{"formula": "Ni2AuSn4", "sg": "No. 166", "xc": "RPBE", "remark": "not checked against measurements", "specific Sharvin conductance, (0001) plane [×10¹⁵ S/m²]": 0.451, "specific Sharvin conductance, (10-10) plane [×10¹⁵ S/m²]": 0.653, "specific Sharvin conductance, (11-20) plane [×10¹⁵ S/m²]": 0.636, "specific Sharvin conductance, (10-11) plane [×10¹⁵ S/m²]": 0.654, "ballistic conductance per area, mean over all planes [×10¹⁵ S/m²]": 0.573}